DFT results

AlTa(11-20) (P6₃/mmc), 8.7 Å film | PBEsol | surface formation energy: 2.33 J m⁻²
Zr4Sb2AsP (P-3m1), (11-20) surface, 5.7 Å film | r2SCAN (remark: doubtful: it includes the strain energy of another functional's geometry) | surface formation energy: 1.49 J m⁻²
AuKTe₂(100) (P4/mbm), 16.1 Å film | revTPSS (remark: doubtful: it includes the strain energy of another functional's geometry) | surface formation energy: 0.12 J m⁻²
TiV3 (Cmcm), (010) surface, 8.6 Å film | PET-OMAD-S (machine-learned potential) | surface formation energy: 2.16 J m⁻²
Ca4La2As3O2 (I4/mmm), (101) surface, 8.9 Å film | LDA (remark: doubtful: it includes the strain energy of another functional's geometry) | surface formation energy: 0.96 J m⁻²
MoZn3 (Pm-3m), (111) surface, 6.6 Å film | r2SCAN | surface formation energy: 2.04 J m⁻²
RuRh4Al5 (P4/mmm), (101) surface, 8.7 Å film | PBEsol | surface formation energy: 2.96 J m⁻²
AlSe₈V₄(001) (F-43m), 5.0 Å film | PET-OMat-S (machine-learned potential) | surface formation energy: 0.23 J m⁻²